According to DFT (r2SCAN), an O atom (bonded to 3 Ga; 2.80 Å from the defect) at an O vacancy holding two H (charge 0; as two H on metals; the missing O was bonded to 1 In and 2 Ga; nearest metals Ga at 1.8 Å, In at 2.2 Å, Ga at 2.4 Å, Ga at 3.4 Å and Ga at 3.8 Å) in amorphous In-Ga-Zn oxide (In:Ga:Zn = 2:3:1) (remark: not checked against measurements; a learned potential made the glass; with the core hole its sign may differ) has an initial-state O 1s binding-energy shift (relative to its element's mean in the defect-free film) of -0.07 eV and an initial-state O 1s binding-energy shift (relative to the same atom without the defect) of -0.06 eV.
At the PBEsol on HSE06 geometries level, a Zn–Zn defect pair (Zn_Al–Zn_Al) in AlN (charge +1, spin 3/2, about Cs symmetry, nucleus: N with 3 Al at 1.87 to 1.91 Å and 1 Zn at 1.98 Å, 3.26 Å from the atom with the most spin, mean of 2 alike) shows an isotropic ¹⁴N hyperfine coupling a of 2.03 MHz, an axial ¹⁴N hyperfine coupling b (A∥ = a + 2b) of 2.96 MHz, a quadrupole coupling eQVzz/h of ¹⁴N of 1.98 MHz and a net spin on the atom (in its Voronoi cell) of 0.225 electrons.
According to r2SCAN+rVV10, the band of the bend of SiH bonded to three Si (4 modes per cell) beside the reacting site before the step PH3(g) → PH2* + H* (at two bonded surface atoms (bare Si and bare Si)) on otherwise H-covered Si(110) (1.3 nm² cell) has a harmonic wavenumber of the band's lowest mode of 617 cm-1 and a harmonic wavenumber of the band's highest mode of 636 cm-1.
According to r2SCAN+rVV10, a shorted capacitor of tetragonal (P4mm) PbZr0.5Ti0.5O3 (001) between Rh(001) electrodes (17 cation planes thick, ending in (Zr,Ti)O2, ordered alloy, fcc Rh strained to fit the film, abrupt single-domain model, at the interface that the polarization points toward) (remark: not checked against measurements; the electrode is strained by up to 6.0%) has an areal density of contacts from the film's Ti to the electrode's Rh of 12.6 per nm², a shortest length of contacts from the film's Ti to the electrode's Rh of 2.65 Å and a mean length of contacts from the film's Ti to the electrode's Rh of 2.79 Å.
According to rev-vdW-DF2, CHC(O)CHCO* + O* → CC(O)CHCO* + OH* on Rh(100) (remark: not checked against measurements) has a reaction energy (each species adsorbed separately) of 0.01 eV.
At the DFT (r2SCAN) level, a H–vacancy defect pair (H_i–Va_O) in o-HfO2 (Pca21) (charge -1, at a 4-fold site of O, C1 symmetry, atom: the defect's H, with 3 Hf and 4 O as neighbours) shows an on-site force constant (stiffest axis, with all other atoms held) of 10.2 eV/Å², an on-site force constant (middle axis, with all other atoms held) of 7.17 eV/Å², an on-site force constant (softest axis, with all other atoms held) of 3.67 eV/Å² and a harmonic zero-point energy with H less that with D of 73 meV.
At the B3LYP-D4/C-PCM level, the second saddle point for aqueous scission of the Si-N bond in SiF3-N(SiH3)2 by the F⁻ anion (silicon nitride cluster model) (1 further explicit water, etchant at 1 mol/L, associative path; at this point: Si-O forms) shows a Si-N distance (bond to the leaving group) of 1.755 Å, a magnitude of the imaginary frequency of 61 cm-1, a Si-O distance (forming bond) of 2.683 Å and an angle between the forming bond and the bond to the leaving group of 180 degrees.
At the RPBE level, N diffusion along the Σ5 (001) twist grain boundary in bcc Mo (remark: the same calculation in r2SCAN missed its lab check) shows a migration barrier of the interstitial N (along [310]) of 1.57 eV and a migration barrier of the interstitial N (along [-130]) of 1.57 eV.
According to harmonic transition-state theory on rev-vdW-DF2, the dissociation step *CCHCC(O)CH2CH2CC → *CH2C(O)CCHC + *CH2CC on the (100) facet of Ir (remark: this method missed its lab check on barriers) has a log10 of the forward rate constant in s⁻¹ (200 °C) of -0.3, a log10 of the forward rate constant in s⁻¹ (300 °C) of 2.2, a log10 of the forward rate constant in s⁻¹ (400 °C) of 4.1 and a log10 of the backward rate constant in s⁻¹ (300 °C, per site at unit coverages) of 0.1.
At the DD-PBE0 on HSE06 geometries level, a vacancy–Y defect pair (Va_O–Y_Al) in alpha-Al2O3 (R-3c) (charge +1, spin 1/2, about C1 symmetry, nucleus: Al with 5 O at 1.75 to 1.97 Å, 3.83 Å from the atom with the most spin) (remark: the isotropic part lacks core polarization) shows an isotropic ²⁷Al hyperfine coupling a of 22.1 MHz and an axial ²⁷Al hyperfine coupling b (A∥ = a + 2b) of 4.78 MHz.
At the r2SCAN+rVV10 level, non-polar orthorhombic (Pbcn) HfO2 with Al on 3.12% of the cation sites and P on 3.12% of the cation sites (stress-free, one quasi-random Hf30AlPO64 cell) shows an effective coordination number of O of 2.8 and a mean bond length of O of 2.046 Å.
At the r2SCAN+rVV10 level, 2H-MoTe2 (P63/mmc) substitutionally doped with antimony to 5.4×10²⁰ cm⁻³ (2.08% of the tellurium sites) (bulk layered material, dopants in the neutral charge state, periodically repeated, pristine-host r2SCAN+rVV10 cell parameters, 3m point symmetry at the dopant site) (remark: not checked against measurements) shows a mean nearest-neighbor distance of Sb of 2.748 Å, a displacement of Sb from the lattice site of 0.06 Å and a mean nearest-neighbor distance of the replaced atom in the undoped host of 2.722 Å.
According to DFT (r2SCAN), NbN (Fm-3m) (tensile loading in the [210] direction, uniaxial stress state) (remark: in r2SCAN the structure is unstable, or nearly so, even before it's strained) has a strain energy (at 6.9% tensile strain) of 40.1 meV/atom and a strain energy (at 7.5% tensile strain) of 45.1 meV/atom.
At the rev-vdW-DF2 level, the band of the antisymmetric C-H stretch of CH3 bonded to N (mixed with the symmetric C-H stretch of CH3 bonded to N; the 3rd highest in wavenumber of 3 such; one mode per cell) at the reacting site after the step Hf(NMe2)4 → Hf(NMe2)3* + NMe2* on clean GaN(10-10) slab (supercell cross-section 1.0 nm²) (remark: the product may have lower forms) shows a harmonic wavenumber of 2863 cm-1.
According to r2SCAN on HSE06 geometries, Mo replacing Ga (Mo_Ga) in β-Ga2O3 (charge +2, spin 1/2, on the Ga site with 6 O at a mean 2.00 Å, about Cs symmetry, nucleus: Mo with 6 O at 1.90 to 2.09 Å, part of the defect and with the most spin) has a net spin on the atom (in its Voronoi cell) of 0.808 electrons.
According to HISS, a vacancy–W defect pair (Va_Ga–W_In) in InGaZnO4 (P2/m) (cation-ordered structure, In site coordinated by 6 O, average distance 2.19 Å, total magnetic moment 1 μB for q = +1 and 0 μB for q = 0, metastable configuration for q = +1) (remark: the same atoms are lower as another defect; this method missed its lab check) has a transition level above valence band (+1/0) of 1.44 eV and a transition level below conduction band (+1/0) of 2.60 eV.
At the RPBE//r2SCAN+rVV10 level, the ligand transfer F* + BCl3 → Cl* + BFCl2, which hands Cl to a top La atom (originally bonded to 9 F; already with 1 Cl in place of as many F) on LaF3(0001) surface (1.33 nm^2 surface supercell) (remark: not checked against measurements; other bonds change too) shows a reaction energy (from the most strongly bound state found to the separated products) of 0.13 eV.
At the DFT (r2SCAN) level, BP (space group F-43m) doped with C to 2.7×10²¹ cm⁻³ (6.25% substitution of P) (periodic dopants in charge state q = 0, undoped lattice parameters from r2SCAN, w/o SOC) (remark: not checked against measurements) shows a Fermi level below the valence band edge (undoped host with as many holes in jellium) of 0.550 eV.
According to r2SCAN + harmonic transition-state theory, a regular Si-N bond close to the interface between nitrided SiO2 and polar-face 4H-SiC (1.2 Å into the 4H-SiC from interface 2, the C face, (000-1), of 4H-SiC against nitrided SiO2, total charge 0, reaction: Si-N + H2 → Si-H + H-N) (remark: one path at one site in one model; only H's modes are counted; no tunnelling; not checked against measurements) has a kinetic isotope effect on the forward rate, hydrogen over deuterium (at 125 °C) of 1.6, a kinetic isotope effect on the forward rate, hydrogen over deuterium (at 400 °C) of 1.8, a kinetic isotope effect on the reverse rate, hydrogen over deuterium (at 125 °C) of 4.2 and a kinetic isotope effect on the reverse rate, hydrogen over deuterium (at 400 °C) of 2.5.
At the DFT (r2SCAN) level, a Ga atom (bonded to 5 O; 2.79 Å from the defect) at interstitial H (charge -1; as H on metal; nearest metals Zn at 1.6 Å, In at 1.9 Å, Ga at 2.8 Å, In at 2.9 Å and Ga at 3.0 Å) in a-In–Ga–Zn–O with cation ratio In:Ga:Zn = 4:1:1 (remark: such values missed their lab check; a learned potential made the glass; usually not the lowest form at this charge; includes a lasting rearrangement of the glass) shows a quadrupole coupling C_Q of ⁷¹Ga of -16.0 MHz and a field-gradient asymmetry η of 0.14.
At the DFT (r2SCAN) level, an O atom (bonded to 4 Zn; 3.14 Å from the defect) at an O vacancy (charge 0; the missing O was bonded to 1 In and 2 Zn; nearest metals Zn at 1.6 Å, Zn at 1.6 Å, In at 1.9 Å, Zn at 3.3 Å and Zn at 3.4 Å) in indium zinc oxide (amorphous, 1 In per 2 Zn) (remark: not checked against measurements; a learned potential made the glass; with the core hole its sign may differ) shows an initial-state O 1s binding-energy shift (relative to its element's mean in the defect-free film) of 0.05 eV and an initial-state O 1s binding-energy shift (relative to the same atom without the defect) of 0.03 eV.
At the HISS level, an O vacancy with added H near the interface of amorphous HfO2 on amorphous InGaZnO4 (1.1 Å into the amorphous HfO2 from interface 1) (remark: one site in one model; the defect moves or rebonds away from this site; a lower state of another sort isn't counted; a lower structure may be missing; the passivant doesn't stay bonded at the defect; its depth differs with its charge; not checked against measurements) shows a binding energy (positive if bound) relative to a free H atom (charge +2 before and after) of -0.63 eV.
At the rev-vdW-DF2 level, CH3CHCHNCH3 on the θ-CuAl2(101) surface terminated by Al and Cu (remark: this method missed its lab check) shows a formation energy (against CH4(g), NH3(g) and H2(g)) of 3.13 eV.
At the LC-ωPBE-D3(BJ)/SMD//B3LYP-D4 level, Si–Si oxidation by HO2⁻(aq) in silicon modeled as the Si(SiH3)(OH)2-SiH3 cluster (1 extra explicit H2O, 1 M etchant, multistep oxidation) (remark: this method missed its lab check; no saddle was found, so a constrained structure stands in for it; with so few waters the separated reactants lie too high, so the etchant seems too reactive) shows a Gibbs energy of the first transition state relative to the separated reactants (Si-O forms, 25 °C) of 19.2 kJ/mol.